Task: estimate the r2SCAN+rVV10 result for a Bi₂SrTe₄(0001) slab (R3̄m) (terminated by Te over Bi).
Answer: surface energy per unit area 0.15 J/m2

Q: What does r2SCAN give for an In₅AgTi₄(001) slab (P4/mmm) (terminated by In over Ti, In and Ti)?
A: The WF is 4.07 eV.

Task: estimate the r2SCAN result for the (11-20) surface of InMo6S8 (R-3) (ending in S over S).
Answer: S surface-atom displacement along the outward normal, referenced to the slab center 0.02 Å

Q: What does HSE06 give for an O dopant on an As site (OAs) in Zn₂Si₂AsP₃ (C2)?
A: The trap level Et − Ev (+/−) is 1.51 eV and the trap depth Ec − Et (+/−) is 0.39 eV.

Q: What does r2SCAN with HSE06 band edges give for an O interstitial (Oᵢ) in inverse spinel magnesium orthostannate (Imma) (in the growth that favours it most) (remark: further charges may be stable)?
A: The defect formation enthalpy with the Fermi energy at midgap is 3.03 eV.

Q: What does r2SCAN give for a (110)-oriented surface of ruthenium monosilicide (RuSi) (Immm) (terminated by Si over 2 Ru)?
A: The surface energy per unit area is 1.84 J/m2.

Q: What does r2SCAN+U+rVV10 give for CrAlCl₆ (C2)?
A: The E_exfol is 12.5 meV/Å², the E_exfoliation is 48 meV atom⁻¹, the monolayer E_vac − E_VBM is 7.86 eV and the single-layer electron affinity is 4.88 eV.

Task: estimate the r2SCAN+rVV10 result for VHfS₄ (C2/m).
Answer: shortest interatomic distance between layers 3.48 Å